crystal & system & theory & remark & result \\
\hline
clean Cu(111) surface & N atom (in FN; bonded to F, and to 3 Cu of the surface) of reacted NF3 (split into FN (on Cu) and 2 × F (on Cu)), coverage 1.14 per nm² & r²SCAN ΔSCF on r²SCAN+rVV10 geometries & its lab check passed, but had no case like this; other products may be lower & N 1s BE (vs. E$_F$, one-point calibration to experiment) 397.90 eV \\
low-cristobalite SiO$_2$ (101) facet carrying trimethylsilyloxy groups at 2.4/nm² and OH at 2.4/nm² & N atom (in a molecule with no bond to the surface; bonded to 2 H and C; accepting an H bond from O, donating 2 H bonds to O) of intact adsorbed aniline, coverage 0.61 per nm² & r²SCAN ΔSCF on r²SCAN+rVV10 geometries & its lab check passed, but had no case like this; one of several forms of this termination & N 1s core-electron binding energy (CEBE) from the adsorbate-free substrate's vacuum level on a scale anchored to one measured line 403.94 eV \\
clean Ir(111) surface & N atom (bonded to 2 C and Hf, and to Ir of the surface; one of 3 alike) of intact adsorbed HfCp(NMe2)3, coverage 0.98 per nm² & PBEsol ΔSCF on r²SCAN+rVV10 geometries & its lab check passed, but had no case like this & N 1s BE (vs. E$_F$, one-point calibration to experiment) 399.03 eV \\
clean (010)-oriented NiSi surface (Pnma convention, b shorter than a and c) & N atom (bonded to C and N, and to Si of the surface) of intact adsorbed benzotriazole, coverage 0.89 per nm² & RPBE ΔSCF on r²SCAN+rVV10 geometries & its lab check passed, but had no case like this; the thin slab distorts; the surface is metastable, as it has a lower form & N 1s BE (vs. E$_F$, one-point calibration to experiment) 399.14 eV \\
Si$_3$N$_4$(0001) (β phase, NH$_2$: 6.0 nm⁻², NH: 6.0 nm⁻²) & surface N atom (bonded to 2 H and Si, and to Hf of the adsorbate; donating an H bond to N; 0.1 Å above the adsorbate-free surface's top heavy atom; one of 3 alike) beside the adsorbed product of the step Hf-N-H* + AlCl3 → Hf-N-AlCl2* + HCl (earlier: HfCl4 binds at N-H and loses Cl as HCl, then NH3 replaces the grafted group's Cl with NH2, releasing HCl (three times)), coverage 0.67 per nm² & PBEsol ΔSCF on r²SCAN+rVV10 geometries & its lab check passed, but had no case like this; the product may have lower forms & N 1s core-electron binding energy (CEBE) from the adsorbate-free substrate's vacuum level on a scale anchored to one measured line 402.20 eV; N 1s relative binding energy (substrate line set to zero) 1.65 eV \\
gaseous tris(dimethylamido)aluminium (Al(NMe2)3) & N atom (bonded to 2 C and Al; one of 3 alike), isolated molecule & PBEsol ΔSCF on r²SCAN+rVV10 geometries & its lab check passed, but lacked some of these elements & N 1s binding energy (referenced to the vacuum level, calibrated to one measured line) 403.59 eV; N 1s XPS peak shift in binding energy, referenced to N with 3 bonded H neighbours in NH$_3$ vapour -1.93 eV \\
clean Rh(111) surface & N atom (in H3N2; bonded to H and N, and to 2 Rh of the surface) of the adsorbed product of the step N2H4 → NHNH2* + H* (N2H4 dissociates at a bond to H), coverage 1.01 per nm² & RPBE ΔSCF on r²SCAN+rVV10 geometries & the product may have lower forms & N 1s BE (vs. E$_F$, one-point calibration to experiment) 399.31 eV \\
clean Ru(0001) surface & N atom (in C8H24N4Ta; bonded to 2 C and Ta; N-C 1.44 to 1.46 Å, N-Ta 2.05 Å) of reacted Ta(NMe2)5 (split into C8H24N4Ta (on Ru) and C2H6N (on Ru)), coverage 0.99 per nm² & PBEsol ΔSCF on r²SCAN+rVV10 geometries & its lab check passed, but had no case like this; other products may be lower & N 1s BE (vs. E$_F$, one-point calibration to experiment) 398.17 eV \\
clean NiAl(110) slab & N atom (bonded to 2 C and Ti; one of 2 alike) of intact adsorbed Ti(NMe2)4, coverage 1.08 per nm² & RPBE ΔSCF on r²SCAN+rVV10 geometries & its lab check passed, but had no case like this; the hole is probably overscreened in this small cell & N 1s BE (vs. E$_F$, one-point calibration to experiment) 398.22 eV \\
NH$_2$/NH$_3$-terminated AlN(0001) (3:1, one adsorbate on each top Al atom) & surface N atom (bonded to 2 H and Al, and to Al of the adsorbate; accepting an H bond from N, donating 2 H bonds to N; 0.1 Å above the adsorbate-free surface's top heavy atom) beside intact adsorbed AlMe2Cl, coverage 1.00 per nm² & HSE06 ΔSCF on r²SCAN+rVV10 geometries & its lab check passed, but had no case like this; the slab has an unscreened polarization field; the slab's own field lowers the top's lines by roughly 0.55 eV against the substrate's & N 1s core-electron binding energy (CEBE) from the adsorbate-free substrate's vacuum level on a scale anchored to one measured line 402.08 eV; N 1s relative binding energy (substrate line set to zero) 1.32 eV \\
clean α-Al$_2$O$_3$(0001) slab & N atom (in C2H6N; bonded to 2 C, and to Al of the surface) of the adsorbed product of the step SiMe3(NMe2) → SiMe3* + NMe2*, coverage 0.73 per nm² & HSE06 ΔSCF on r²SCAN+rVV10 geometries & its lab check passed, but had no case like this; the product may have lower forms & N 1s core-electron binding energy (CEBE) from the adsorbate-free substrate's vacuum level on a scale anchored to one measured line 401.35 eV \\
bare GaN(10-10) & surface N atom (bonded to 3 Ga, and to Si of the adsorbate; 0.2 Å above the adsorbate-free surface's top heavy atom) beside reacted SiMe3(NMe2) (split into C4H12NSi (on Ga and N) and CH3 (on Ga)), coverage 1.01 per nm² & r²SCAN ΔSCF on r²SCAN+rVV10 geometries & its lab check passed, but had no case like this; other products may be lower & N 1s core-electron binding energy (CEBE) from the adsorbate-free substrate's vacuum level on a scale anchored to one measured line 402.38 eV; N 1s relative binding energy (substrate line set to zero) 0.59 eV; N 1s initial-state shift vs. the substrate line 0.32 eV; final-state term of ΔE$_B$(N 1s) relative to the substrate peak 0.27 eV \\
nitrided SiO2 on Si0.75Ge0.25(110) strained to Si & N atom (bonded to 1 H at 1.01 Å and 2 Si at 1.69 to 1.71 Å; 0.3 Å into the amorphous SiO2 from the interface) in a stack & HSE06 ΔSCF & atoms' shifts narrowly missed their lab check; one small model of the interface & N 1s binding energy relative to the Si$_{0.75}$Ge$_{0.25}$ VBM, calibrated to one measured peak 397.08 eV \\
fluorinated ($\bar{1}$11) surface of monoclinic HfO$_2$ with 18.3 F atoms per nm² & N atom (bonded to 2 C and Hf, and to Hf of the surface; N-C 1.48 to 1.49 Å, N-Hf 2.35 Å, N-surface Hf 2.16 Å) of intact adsorbed Hf(NMe2)4, coverage 0.76 per nm² & PBEsol ΔSCF on r²SCAN+rVV10 geometries & its lab check passed, but had no case like this; the surface is metastable, as it has a lower form; a bond of the surface opens & N 1s core-electron binding energy (CEBE) from the adsorbate-free substrate's vacuum level on a scale anchored to one measured line 405.50 eV \\
Si(100)-(2×1) with one NH$_2$ and one H coadsorbed on each dimer in a non-alternating arrangement along the row & surface N atom (bonded to 2 H and Si, and to Mg of the adsorbate; level with the adsorbate-free surface's top heavy atom; one of 2 alike) beside intact adsorbed MgCp2, coverage 0.85 per nm² & HSE06 ΔSCF on r²SCAN+rVV10 geometries & its lab check passed, but had no case like this; partly dissociated, with a bond stretched by over 18% & N 1s core-electron binding energy (CEBE) from the adsorbate-free substrate's vacuum level on a scale anchored to one measured line 402.68 eV \\
clean TiN(100) slab & N atom (bonded to 2 C and Zr) of intact adsorbed Zr(NMe2)4, coverage 0.86 per nm² & PBEsol ΔSCF on r²SCAN+rVV10 geometries & its lab check passed, but had no case like this; the hole is probably overscreened in this small cell; a charge-transfer final state, so the main line may lie higher & N 1s BE (vs. E$_F$, one-point calibration to experiment) 398.73 eV; N 1s relative binding energy (substrate line set to zero) 1.30 eV \\
amorphous InGaZnO4 with 6.9 OH per nm² & N atom (bonded to 2 C and Zr; accepting an H bond from O; one of 3 alike) of intact adsorbed Zr(NMe2)4, coverage 0.86 per nm² & r²SCAN ΔSCF on r²SCAN+rVV10 geometries & its lab check passed, but had no case like this; one small patch, and a learned potential made the glass; the surface is metastable, as it has a lower form; at best metastable, as a reacted form is lower & N 1s core-electron binding energy (CEBE) from the adsorbate-free substrate's vacuum level on a scale anchored to one measured line 402.65 eV \\
bare CoSi$_2$(111) slab whose topmost trilayer is Si–Co–Si & N atom (bonded to 2 H and C, and to Si of the surface) of intact adsorbed aniline, coverage 0.91 per nm² & PBEsol ΔSCF on r²SCAN+rVV10 geometries & its lab check passed, but had no case like this & N 1s BE (vs. E$_F$, one-point calibration to experiment) 400.96 eV \\
clean RuAl(110) slab & N atom (bonded to 2 H and C, and to Ru of the surface) of intact adsorbed tBuNH2, coverage 1.00 per nm² & PBEsol ΔSCF on r²SCAN+rVV10 geometries & its lab check passed, but had no case like this & N 1s BE (vs. E$_F$, one-point calibration to experiment) 399.78 eV \\
gaseous N,N'-dimethyl-2,4-pentanediimine (enamine) (Hnacnac) & N atom (bonded to 2 C; accepting an H bond from N), isolated molecule & HSE06 ΔSCF on r²SCAN+rVV10 geometries & - & N 1s binding energy (referenced to the vacuum level, calibrated to one measured line) 402.78 eV; N 1s XPS peak shift in binding energy, referenced to N with 3 bonded H neighbours in NH$_3$ vapour -2.74 eV \\
bare (101) surface of anatase TiO$_2$ & N atom (in C6H18HfN3; bonded to 2 C and Hf, and to Ti of the surface; one of 2 alike) of the adsorbed product of the step Hf(NMe2)4 → Hf(NMe2)3* + NMe2*, coverage 0.86 per nm² & r²SCAN ΔSCF on r²SCAN+rVV10 geometries & its lab check passed, but had no case like this; the product may have lower forms & N 1s core-electron binding energy (CEBE) from the adsorbate-free substrate's vacuum level on a scale anchored to one measured line 403.46 eV \\
clean W(110) surface & N atom (in C6H17N3Si; bonded to 2 C and Si, and to W of the surface; N-C 1.47 Å, N-Si 1.92 Å, N-surface W 2.20 Å) of reacted SiH(NMe2)3 (split into C6H18N3Si (on W) and H (on W)), coverage 0.88 per nm² & PBEsol ΔSCF on r²SCAN+rVV10 geometries & its lab check passed, but had no case like this; other products may be lower & N 1s BE (vs. E$_F$, one-point calibration to experiment) 399.23 eV \\
Mo(110)-(2×1) with 0.5 ML of O in threefold hollow sites & N atom (bonded to 2 C and Hf, and to Mo of the surface; one of 2 alike) of intact adsorbed HfCp(NMe2)3, coverage 0.89 per nm² & PBEsol ΔSCF on r²SCAN+rVV10 geometries & its lab check passed, but had no case like this; at best metastable, as a reacted form is lower & N 1s BE (vs. E$_F$, one-point calibration to experiment) 398.31 eV \\
orthorhombic Hf$_{0.5}$Zr$_{0.5}$O$_2$ thin film between (111)-oriented TiN electrodes, with 5.6 additional oxygen atoms per square nanometer & N atom (bonded to 6 Ti at 2.06 to 2.16 Å; 1.0 Å into the electrode from the electrode's outer plane that the polarization points towards) in a stack & LAK ΔSCF on r²SCAN geometries & atoms' shifts narrowly missed their lab check; one small model of the interface; the oxide has a head-to-head domain wall & N 1s BE (vs. E$_F$, calibrated to one measured line) 397.57 eV; shift in N 1s binding energy from its average over the electrode's interior nitrogen atoms 0.67 eV \\